DFT (r2SCAN) run on Lu-Ni compound LuNi (I41/amd) finished: heat of formation = -0.4 eV/atom [lab value: LuNi (phase not stated): formation enthalpy -95 kJ/mol, or -0.49 eV/atom (298 K, high temperature calorimetry)]
DFT (r2SCAN) run on YB3C (Cmmm) finished: heat of formation = -0.4 eV/atom
DFT (r2SCAN) run on thallium gadolinium telluride Tl4GdTe3 (I4/mcm) finished: largest atomic magnetic moment = 7.16 μ_B, magnetization = 0.34 T, magnitude of the spin polarization at the Fermi level = 11 %, energy gain of the FM state over the most stable alternative spin configuration = 4 meV per magnetic atom
DFT (r2SCAN) run on NbFeSi (Pnma) finished: atomic volume = 14 Å3/atom
hybrid DFT (HSE06) run on A-type samarium sesquioxide (remark: 4f levels left out) finished: calculated band gap = 5.4 eV [lab value: Sm2O3 (phase not stated): band gap 5.0 eV]
DFT (r2SCAN) run on Li3OF (Cmcm) finished: atomic volume = 8 Å3/atom
r²SCAN+rVV10 run on tricalcium dibismuthide (Cmc21) finished: atomic volume = 34 Å3/atom
PBEsol+DMFT at 600 K with a fixed double counting run on MnBe (Pm-3m), double counting: fixed, kelvin: 600 finished: magnetic-ion share of the DMFT DOS at the gap edge where that share is smaller (0 if gapless or if a wide band sets the gap) = 0.0 %
DFT (r2SCAN) run on molybdenum ruthenium antimonide Mo2RuSb7 (I4/mmm) finished: ρ = 8.78 g/cm³, energy relative to competing phases = -17 meV atom⁻¹, cohesive energy = 3.64 eV/atom
DFT (r2SCAN) run on FePtGe2 (C2/m) finished: heat of formation = -0.2 eV/atom
r²SCAN+rVV10 run on lutetium silver telluride LuAgTe2 (P-3m1) finished: magnetization M = 0.0 μB per atom
DFT (r2SCAN) run on TlCuOF (Ima2) finished: magnetization M = 0.0 μB per atom